1. hydroxylated wurtzite ZnO(0001) surface with 5.6 OH per nm² in bridge sites, surface O atom (bonded to Zn, and to Ga of the adsorbate; accepting an H bond from O; 0.6 Å above the adsorbate-free surface's top heavy atom) beside the adsorbed product of the step O-Ga(NMe2)2* + H2O → O-Ga(NMe2)(OH)* + HNMe2 (earlier: Ga(NMe2)3 monomer binds at O-H and loses NMe2 as HNMe2), adsorbate coverage of 0.92 per nm²: r2SCAN ΔSCF on r2SCAN+rVV10 geometries (remark: its lab check passed, but had no case like this; the slab has an unscreened polarization field; the product may have lower forms) final-state contribution to the O 1s core-level shift relative to the substrate peak 0.31 eV